BEEF-vdW gives neutral copper at an interstitial site in monoclinic Cd2CaCs2S4 (space group #12) (36-atom cell, from the pure elements) (remark: doubtful: it includes the strain energy of another functional's geometry) a ΔE_f of 2.07 eV.
HSE06 gives a sheet of WSnS4 (space group Cm) (1 layer) an average DOS within approximately ±0.2 eV of the Fermi level of 0.196 states/eV per atom.
optB88-vdW predicts that the (110) surface plane of cubic In2Rh (space group #225) (11.1 Å film) (remark: doubtful: it includes the strain energy of another functional's geometry) has a specific surface energy of 1.00 J m-2.
r2SCAN predicts that monoclinic Ga4Al2Pd3Ru3 (space group #12) has a ΔH_f of -0.65 eV/atom.
HISS gives triclinic KHTe (space group #1) (remark: doubtful) a theoretical largest energy gap near the Fermi level of 1.348 eV and a theoretical electronic gap between occupied and empty levels of 1.348 eV.
AM05 gives the (0001) surface plane of rhombohedral Mo3Ta2 (space group #166) (9.3 Å film) a theoretical band gap of 0.00 eV.
HSE06 predicts that the (110) surface plane of tetragonal Pt2TaMg (space group #123) (6.1 Å film) (remark: doubtful: it includes the strain energy of another functional's geometry) has a specific surface energy of 2.02 J m-2.
rev-vdW-DF2 predicts that Na substituting for In (6-fold site) in In3Se4 (space group R-3m) (1 in 12) has an average DOS within approximately ±0.4 eV of the Fermi level of 0.108 states/eV per atom.
PBEsol predicts that VFe2Pd2Pt4 (space group Cm) (remark: doubtful) has an average DOS within approximately ±0.4 eV of the Fermi level of 0.752 states/eV per atom, a spin polarisation near the Fermi level of -31.56 %, a largest local spin magnetic moment μ_spin of 2.838 μ_B and a ΔE_mix vs. Fmmm VFe2Pd6 and Fmmm VFe2Pt6 of -10.35 meV/atom.
LDA predicts that the (11-20) surface plane of rhombohedral MgCa4Te5 (space group #166) (8.8 Å film) has an ionisation energy of 4.73 eV.
MACE-MPA-0+D3(BJ) (machine-learned potential) gives yttrium at the bismuth position (next to 3 Cl and 3 Se) in trigonal Bi2SSeCl2 (space group #156) (1 in 8) a substitutional energy of -4.23 eV.
v2-sregTM gives the (001) surface plane of monoclinic Ca2Sr5 (space group #15) (5.3 Å film) an average DOS within approximately ±0.2 eV of the Fermi level of 1.246 states/eV per atom.